Calculated properties

1. ordered W<sub>0.25</sub>Mo<sub>0.75</sub>Se<sub>2</sub> (Pmm2), -1.5% (010) biaxial strain: r2SCAN+rVV10 hole eff. mass (directional harmonic avg.) 1.009 m_e
2. PbGa<sub>2</sub>O<sub>4</sub> (Cc), -1.5% (001) biaxial strain: GGA-PBE (remark: doubtful) hole eff. mass (directional harmonic avg.) 2.463 m_e
3. ordered Rb<sub>0.75</sub>Li<sub>0.25</sub>Ge (Pnma): PBE+D3(BJ) (remark: doubtful) hole eff. mass (directional harmonic avg.) 0.625 m_e
4. ordered AlTe<sub>0.25</sub>Se<sub>0.625</sub>S<sub>0.125</sub> (Pm): PBE+D3(BJ) hole eff. mass (directional harmonic avg.) 0.411 m_e
5. Rb<sub>2</sub>Y<sub>2</sub>S<sub>3</sub>O (Pm): r²SCAN (remark: doubtful) hole eff. mass (directional harmonic avg.) 0.724 m_e
6. Zr<sub>2</sub>PtNiSn<sub>2</sub> (R3m), +3% uniaxial strain parallel to [1-100]: GGA-PBE hole eff. mass (directional harmonic avg.) 0.562 m_e, energy difference ΔE with respect to the unstrained lattice 9.133 meV atom⁻¹, uniaxial stress (tension positive) 4.719 GPa
7. MnPbO<sub>4</sub> (Cmmm): mBJ hole eff. mass (directional harmonic avg.) 2.667 m_e, maximum site-projected spin moment 2.590 μB
8. BePdF<sub>6</sub> (R-3), -3.6% biaxial strain in (0001), no Poisson relaxation: revPBE hole eff. mass (directional harmonic avg.) 3.425 m_e